Calculated properties

H-elimination step cyclo[C(CH2CH2)CHCHCHCH]* → cyclo[C(CH2CH)CHCHCHCH]* + H* on an Ir(100) slab by harmonic transition-state theory on r2SCAN+rVV10//rev-vdW-DF2 (remark: the same calculation in rev-vdW-DF2 missed its lab check on barriers) → log₁₀ of the forward rate constant k_f (s⁻¹) at 200 °C 13.0, log₁₀ of the forward rate constant k_f (s⁻¹) at 300 °C 13.0, log₁₀ of the forward rate constant k_f (s⁻¹) at 400 °C 13.0, common logarithm of the rate constant of the back reaction in s⁻¹ per site, at 300 °C and unit coverages 6.7
H-transfer step AlH3(N(CH3)3)* → AlH2(N(CH3)3)* + H* on Ru(0001) carrying 5.9 preadsorbed Cl per nm², cell cross-section 1.02 nm^2 by harmonic transition-state theory on r2SCAN+rVV10//rev-vdW-DF2 (remark: the same calculation in rev-vdW-DF2 missed its lab check on clean surfaces' barriers; no saddle, as the path falls straight to the products; may be too fast, as any rise to the separated fragments isn't counted) → log₁₀ of the forward rate constant k_f (s⁻¹) at 200 °C 11.9, log₁₀ of the forward rate constant k_f (s⁻¹) at 300 °C 12.0, log₁₀ of the forward rate constant k_f (s⁻¹) at 400 °C 12.0, decadic logarithm of the reactive sticking coefficient at 300 °C in the absence of blocking by the layer 0.0